DFT results

gas-phase dissociative ionization e⁻ + ZrCpMe3 → ZrCpMe2⁺ + CH3 + 2 e⁻ / PBE0-D3(BJ)//ωB97X-D3(BJ) (remark: not checked against measurements) / thermochemical threshold energy at 0 K: 8.84 eV
the gas-phase dissociative electron attachment e⁻ + InFI → InI⁻ + F / CCSD(T)//ωB97X-D3(BJ) (remark: not checked against measurements) / thermochemical threshold energy at 0 K: 2.18 eV